Computed values

| Compound | Symmetry | System | Method | Remark | Result |
|---|---|---|---|---|---|
| bare Mo(110) | - | pinacolborane adsorbed, 1.12 nm² cell | r2SCAN+rVV10 | - | minimum B(molecule)–Mo(surface) distance 2.29 Å; minimum H(molecule)–Mo(surface) distance 1.82 Å; minimum O(molecule)–Mo(surface) distance 2.27 Å; maximum B-H bond elongation upon adsorption 16 %; Bader charge of the adsorbate -0.71 e |
| Rh | Fm-3m | S trapped at a vacancy, S next to 8 Rh | PBEsol on rescaled r2SCAN geometries | not checked against measurements | interstitial S–vacancy binding energy without zero-point correction (positive = attractive) 3.12 eV; vacancy trap binding energy for the sulfur interstitial (attraction positive, r2SCAN ZPVE included) 3.17 eV |
| low-density amorphous InGaZnO4 (4.75 g/cm³) | - | Ga atom (bonded to 4 O; 2.43 Å from the defect) at interstitial H (charge -1; as a hydroxyl; nearest metals Ga at 2.4 Å, Zn at 2.6 Å, In at 2.6 Å, Ga at 3.0 Å and Ga at 3.1 Å) | HSE06 on r2SCAN geometries | such values missed their lab check; a learned potential made the glass; metals trap two of the electrons, and in HSE06 such forms are almost never as stable as charge +1; includes a lasting rearrangement of the glass | gallium-71 quadrupolar coupling C_Q 28.7 MHz |
| pair of neutral Si and Ti atoms in vacuum | - | lowest state found, head-on (180° c.m. scattering), c.m. energies | scalar-relativistic PBE0 | not checked against measurements | minimum interatomic separation R_min in a collision at 1 eV 1.708 Å; minimum interatomic separation R_min in a collision at 3 eV 1.607 Å; minimum interatomic separation R_min in a collision at 10 eV 1.413 Å; minimum interatomic separation R_min in a collision at 30 eV 1.178 Å; minimum interatomic separation R_min in a collision at 100 eV 0.925 Å; minimum interatomic separation R_min in a collision at 300 eV 0.670 Å |
| α-Si3N4 | - | zinc interstitial | HSE06 hybrid DFT | a lower state may be missing; this method missed its lab check on levels | FWHM at 300 K of the luminescence from electron capture by a centre of charge +2 0.67 eV |
| HfO2/SiO2 on Si(001) | - | Si dangling bond (backed by two Si and one O) with added OH (charge 0; 0.2 Å into the amorphous SiO2 from the Si/SiO2 interface at the channel's upper face; nearest its centre are O at 0.5 Å, H at 1.0 Å and Si at 1.3 Å) in a stack | PBEsol on HSE06 geometries | atoms' shifts narrowly missed their lab check; one small model of the interface | defect-induced initial-state Si 2p CLS of a single atom at 1.3 Å from the centre of the defect 0.36 eV; defect-induced initial-state O 1s CLS of a single atom at 2.4 Å from the centre of the defect 0.03 eV; defect-induced initial-state O 1s CLS of a single atom at 2.6 Å from the centre of the defect 0.20 eV; defect-induced initial-state O 1s CLS of a single atom at 2.9 Å from the centre of the defect -0.03 eV; defect-induced initial-state Si 2p CLS of a single atom at 2.9 Å from the centre of the defect -0.07 eV; defect-induced initial-state Si 2p CLS of a single atom at 3.0 Å from the centre of the defect -0.10 eV |
| bixbyite In2O3 | No. 206 | lithium interstitial | r2SCAN with HSE06 band edges + a hydrogenic model with r2SCAN's band mass | a lower state may be missing; the host's gap may be too narrow | trap level Et − Ev (+1/0) 2.58 eV; donor ionization energy (+1/0) 0.03 eV |
| gaseous Ru(allyl)Br(CO) | - | name: (allyl)bromo(carbonyl)ruthenium | ωB97M-V//ωB97X-D3(BJ) | - | GS spin multiplicity 1 |